At the r2SCAN+U+rVV10 shifted to the HSE06 gap level, CsMn₂SnBr₈ in P3̄ shows a theoretical onset–gap separation (E_onset − E_gap) of 0.84 eV, a threshold energy for direct absorption of 10 per micrometer of 2.00 eV, an α at 589 nm (direct transitions only) of 8.3 per μm and an ideal solar cell efficiency for a 0.5 μm thick absorber with direct absorption only of 9.3 %. According to r2SCAN+U shifted to the HSE06 gap, CsCeCrO₄ in Imma has a theoretical onset–gap separation (E_onset − E_gap) of 0.27 eV, a threshold energy for direct absorption of 10 per micrometer of 3.35 eV, an α at 589 nm (direct transitions only) of 0.00 per μm and an ideal solar cell efficiency for a 0.5 μm thick absorber with direct absorption only of 9.8 %. At the r2SCAN+rVV10 shifted to the HSE06 gap level, Tl3La2ScS6 in C2/m shows a theoretical onset–gap separation (E_onset − E_gap) of 0.87 eV, a threshold energy for direct absorption of 10 per micrometer of 3.49 eV, an α at 589 nm (direct transitions only) of 0.00 per μm and an ideal solar cell efficiency for a 0.5 μm thick absorber with direct absorption only of 4.9 %. At the r2SCAN shifted to the HSE06 gap level, Ba₂SrWN₄ in Pmn2₁ shows a theoretical onset–gap separation (E_onset − E_gap) of 0.61 eV, a threshold energy for direct absorption of 10 per micrometer of 3.42 eV, an α at 589 nm (direct transitions only) of 0.00 per μm and an ideal solar cell efficiency for a 0.5 μm thick absorber with direct absorption only of 3.8 %. According to r2SCAN+rVV10 shifted to the HSE06 gap, C₁₀H₁₂S₄ in P1̄ has a theoretical onset–gap separation (E_onset − E_gap) of 0.20 eV, a threshold energy for direct absorption of 10 per micrometer of 3.33 eV, an α at 589 nm (direct transitions only) of 0.00 per μm and an ideal solar cell efficiency for a 0.5 μm thick absorber with direct absorption only of 8.1 %. At the r2SCAN+rVV10 shifted to the HSE06 gap level, Cs2CePmS4 in P2/m (remark: 4f levels left out) shows a theoretical onset–gap separation (E_onset − E_gap) of 0.31 eV, a threshold energy for direct absorption of 10 per micrometer of 5.18 eV, an α at 589 nm (direct transitions only) of 0.00 per μm and an ideal solar cell efficiency for a 0.5 μm thick absorber with direct absorption only of 4.4 %. At the r2SCAN+rVV10 shifted to the HSE06 gap level, RbKPb₂As₂ in P3m1 shows a theoretical onset–gap separation (E_onset − E_gap) of 0.20 eV, a threshold energy for direct absorption of 10 per micrometer of 1.68 eV, an α at 589 nm (direct transitions only) of 22 per μm and an ideal solar cell efficiency for a 0.5 μm thick absorber with direct absorption only of 17.8 %. According to r2SCAN shifted to the HSE06 gap, Ba₃LaAl₂O₈ in P2/c has a theoretical onset–gap separation (E_onset − E_gap) of 0.07 eV, a threshold energy for direct absorption of 10 per micrometer of 2.59 eV, an α at 589 nm (direct transitions only) of 0.00 per μm and an ideal solar cell efficiency for a 0.5 μm thick absorber with direct absorption only of 11.2 %. According to r2SCAN shifted to the HSE06 gap, K3Li2ZnF8 in C2/m has a theoretical onset–gap separation (E_onset − E_gap) of 0.02 eV, a threshold energy for direct absorption of 10 per micrometer of 2.69 eV, an α at 589 nm (direct transitions only) of 0.00 per μm and an ideal solar cell efficiency for a 0.5 μm thick absorber with direct absorption only of 6.1 %. According to r2SCAN shifted to the HSE06 gap, SrCu₂Se₂ in I4/mmm has a theoretical onset–gap separation (E_onset − E_gap) of 0.04 eV, a threshold energy for direct absorption of 10 per micrometer of 2.32 eV, an α at 589 nm (direct transitions only) of 9.1 per μm and an ideal solar cell efficiency for a 0.5 μm thick absorber with direct absorption only of 25.4 %. According to r2SCAN+rVV10 shifted to the HSE06 gap, BaAl₂Te₄ in Cccm has a theoretical onset–gap separation (E_onset − E_gap) of 1.00 eV, a threshold energy for direct absorption of 10 per micrometer of 3.48 eV, an α at 589 nm (direct transitions only) of 0.00 per μm and an ideal solar cell efficiency for a 0.5 μm thick absorber with direct absorption only of 2.1 %. According to r2SCAN+rVV10 shifted to the HSE06 gap, Ba₄BiPO in I4mm has a theoretical onset–gap separation (E_onset − E_gap) of 0.03 eV, a threshold energy for direct absorption of 10 per micrometer of 2.19 eV, an α at 589 nm (direct transitions only) of 7.6 per μm and an ideal solar cell efficiency for a 0.5 μm thick absorber with direct absorption only of 31.6 %.